- clean RuAl(110), surface Ru atom (bonded to 6 Al and 4 Ru, and to 2 C of the adsorbate; 0.2 Å above the adsorbate-free surface's top heavy atom) beside reacted tricarbonyl(2,3-dimethylbutadiene)ruthenium (split into C8H10O2Ru (on Al and Ru) and CO (on Ru)), at a coverage of 1.00/nm²: r2SCAN+rVV10 (remark: other products may be lower) shortest bond length Ru-Al 2.60 Å, longest bond length Ru-Al 2.78 Å, shortest bond length Ru-Ru 2.92 Å, longest bond length Ru-Ru 3.16 Å, shortest bond length Ru-C (to the adsorbate) 1.98 Å, longest bond length Ru-C (to the adsorbate) 2.12 Å